Computed values

Task: estimate the r2SCAN with HSE06 band edges result for interstitial S in MgZn3S4 in I-42m (in the growth that favours it most).
Answer: formation energy with Fermi level in mid gap 1.88 eV

Task: estimate the r2SCAN+rVV10 with HSE06 band edges result for V_Te in wurtzite zinc telluride in P6_3mc (in the growth that favours it most) (remark: further charges may be stable).
Answer: formation energy with Fermi level in mid gap 2.45 eV

Task: estimate the r2SCAN with HSE06 band edges result for Li_As in beta-LiAsSe2 (in the growth that favours it most) (remark: further charges may be stable).
Answer: formation energy with Fermi level in mid gap 0.90 eV

Q: What does r2SCAN with HSE06 band edges give for Mg_Cu in InCuSiS4 in I-4 (in the growth that favours it most)?
A: The formation energy with Fermi level in mid gap is 0.44 eV.